When the point defect Mn_Ir (site 1 of 2) in RuIr2Co (I-4m2) (1 in 16) is calculated with mBEEF (remark: doubtful), the M_tot per cell is 18.93 Bohr magnetons. When the point defect Ca_Eu in CsEuF3 (Pm-3m) (1 in 8) is calculated with PBEsol, the lattice parameter a is 4.714 Å, the average distance from the dopant site to its 6 nearest neighbors is 2.278 Å and the change in cell volume per atom is -1.833 %. We ran PET-OMat-S (machine-learned potential) on the point defect V_Ba^× (4-fold site) in Ba3Ga2 (P4/mbm) (30-atom cell, Ba-rich) and found that its E_form is 1.1 eV. When the PtCuGa4 (101) surface (P4/mmm) (10.1 Å film) is calculated with r2SCAN, the surface energy is 1.0 J m-2.